Simulation summary

compound; space group; system; method; remark; heat of formation [eV/atom]; measured
calcium mercury bromide CaHgBr2; R-3m, No. 166; -; HSE06 hybrid DFT; -; -1.7; -
cesium palladium bromide CsPdBr3; C2/c, No. 15; -; N12; doubtful: it includes the strain energy of another functional's geometry; -0.9; -
intermetallic TaNbW4; P-1, No. 2; -; AM05; doubtful: it includes the strain energy of another functional's geometry; -0.1; -
strontium calcium oxide SrCaO2; I41/amd, No. 141; -; DFT-LDA; doubtful: it includes the strain energy of another functional's geometry; -3.1; -
Sc2SnGeSb2Te8; Pm, No. 6; -; rev-vdW-DF2; -; -0.5; -
Ca2LaYGa4Si2Ge2; C2/m; -; SG4; doubtful: it includes the strain energy of another functional's geometry; -0.6; -
PtSTe; P21/m; -; DFT (PBEsol); -; -0.4; -
intermetallic Pd2CuSn4; R-3m, No. 166; -; HSE06 hybrid DFT; doubtful: it includes the strain energy of another functional's geometry; -0.4; -
intermetallic Ni3PtPd3Al; C2/c, No. 15; -; HSE06 hybrid DFT; doubtful: it includes the strain energy of another functional's geometry; -0.5; -
intermetallic Pd4AuIn; C2/m, No. 12; -; SevenNet-l3i5 (machine-learned potential); -; -0.3; -
tantalum titanium phosphide Ta3TiP4; C2, No. 5; -; r2SCAN meta-GGA; -; -1.0; -
ThCr2Si2-type RbCo2Se2; -; -; HSE06 hybrid DFT; doubtful: it includes the strain energy of another functional's geometry; -0.8; -
Sb4S3Te3; P2/m, No. 10; -; r2SCAN+D3(BJ); -; -0.2; -
AsSeCl; P21/m, No. 11; two-dimensional (2D) nanosheet, 1L; MS2; doubtful: it includes the strain energy of another functional's geometry; -0.4; -
scandium silicide Sc3Si5; P-62m, No. 189; -; HSE06 hybrid DFT; doubtful: it includes the strain energy of another functional's geometry; -0.6; Sc3Si5 (AlB2 type, P6/mmm): formation enthalpy = -569 kJ/mol (298 K)
strontium copper arsenide SrCu2As2; P4/nmm, No. 129; -; DFT (PBEsol); -; -0.6; -
intermetallic Nb2CrMo3; R-3m, No. 166; -; PET-OMat-S (machine-learned potential); -; 0.1; -
intermetallic Nb5Ir4Rh; P4/mmm, No. 123; -; r2SCAN meta-GGA; -; -0.6; -
TaSi2C3; Cmc21; -; r2SCAN+rVV10; -; -0.1; -
tin chloride Sn3Cl8; P21/c, No. 14; -; HSE06 hybrid DFT; doubtful: it includes the strain energy of another functional's geometry; -1.0; -
gadolinium thallium selenide GdTlSe2; R-3m, No. 166; -; r2SCAN meta-GGA; doubtful: it includes the strain energy of another functional's geometry; -1.6; -
intermetallic Ni6CoPt; P-6m2, No. 187; -; MACE-MPA-0 (machine-learned potential); -; 0.0; -
Cd3SSeTe; P63mc, No. 186; -; PET-OMAD-S (machine-learned potential); -; -0.5; -
tantalum niobium nitride TaNb3N4; Pmm2, No. 25; -; DFT (PBEsol); -; -1.3; -